DFT results

SiGeCl4 [Pmn21] / LDA / highest Gamma-point phonon wavenumber of the calculated cell 607.8 cm-1 / excess enthalpy over a mechanical mixture of Pnma SiCl₂ and Pnma GeCl₂ 1.798 meV/atom
Ta2NbCN2 [Pm], +4.5% shear strain between [100] and [010] / TM / computed E_gap 0.00 eV
CaGeHIn [P3m1] / SevenNet-l3i5 (machine-learned potential) (remark: doubtful: it relaxed to a cell whose proportions differ from the given one's by over 8%) / enthalpy of formation -0.28 eV atom⁻¹
RbTlSiSe3 [P1] / r2SCAN+rVV10 / electron band mass 0.66 mₑ